Compound  Space group  System  Theory  Remark  Result
HZO  Pc  Si–La complex (Si_{Hf}–La_{Hf}), ordered mixed crystal  hybrid DFT (HSE06)  the host may rearrange around La_Hf–Si_Hf(+1); the host may rearrange around La_Hf–Si_Hf(+2)  charge-state transition level (+1/+2) referenced to the VBM 0.44 eV; charge-state transition level (+1/+2) under the CBM 5.14 eV
Sc2Se2S  C2/m  H interstitial defect  r2SCAN with HSE06 band edges  -  charge-state transition level (-1/+1) referenced to the VBM 1.35 eV; charge-state transition level (-1/+1) under the CBM 0.18 eV
m-hafnium oxide  -  F–C complex (F_{i}–C_{O})  DFT (r2SCAN)  C_O–F_i(+1) can rearrange into a lower defect; C_O–F_i can rearrange into a lower defect  charge-state transition level (0/+1) referenced to the VBM 2.47 eV
Cd3BeTe4 (cadmium beryllium telluride)  I-42m  Te-on-Cd antisite defect, site 2a: 0 0 0  DD-RSH-CAM  further charges may be stable  charge-state transition level (+1/+2) referenced to the VBM 0.13 eV; charge-state transition level (+1/+2) under the CBM 2.28 eV; charge-state transition level (0/+1) referenced to the VBM 0.53 eV; charge-state transition level (0/+1) under the CBM 1.89 eV; charge-state transition level (-2/0) referenced to the VBM 1.61 eV; charge-state transition level (-2/0) under the CBM 0.81 eV
zinc-blende SiGe  -  vacancy–As complex (Vac_{Ge}–As_{Si}), ordered mixed crystal  DFT (r2SCAN)  As_Si–v_Ge(+1) can rearrange into a lower defect; As_Si–v_Ge(0) can rearrange into a lower defect; at or just beyond a band edge in HSE06  charge-state transition level (0/+1) referenced to the VBM -0.06 eV
SrY2S4 (strontium yttrium sulfide)  Cmcm  Cl replacing S, on the 4c site with fractional coordinates (0, 0.45, 0.25)  hybrid DFT (HSE06)  -  charge-state transition level (0/+1) referenced to the VBM 2.22 eV; charge-state transition level (0/+1) under the CBM 0.02 eV
CaZn3O4 (calcium zinc oxide)  Cm  Er replacing Ca  r2SCAN with HSE06 band edges  4f levels left out  charge-state transition level (0/+1) referenced to the VBM 2.98 eV; charge-state transition level (0/+1) under the CBM 0.04 eV
germanium nitride  P31c  Nd replacing Ge, on the 6c site with fractional coordinates (0.08, 0.51, 0)  hybrid DFT (HSE06)  further charges may be stable; 4f levels left out  charge-state transition level (0/+3) referenced to the VBM 0.58 eV; charge-state transition level (0/+3) under the CBM 3.22 eV; charge-state transition level (-1/0) referenced to the VBM 0.87 eV; charge-state transition level (-1/0) under the CBM 2.92 eV